Simulation summary

Within ωB97M-V//ωB97X-D3(BJ), gaseous VCl3(NHtBu)⁻ (anion of: (tert-butylamido)trichlorovanadium) is found to have a ground-state spin multiplicity of 3.
Within ωB97M-V//ωB97X-D3(BJ), gaseous Cu(SiHCl2)(acac) (acac: acetylacetonate) is found to have a ground-state spin multiplicity of 2.
Within ωB97M-V//ωB97X-D3(BJ), gaseous CuO(acac) (acac: acetylacetonate) is found to have a ground-state spin multiplicity of 3.
Within ωB97M-V//ωB97X-D3(BJ), gaseous Ir(SiCl3)Cl2 is found to have a ground-state spin multiplicity of 3.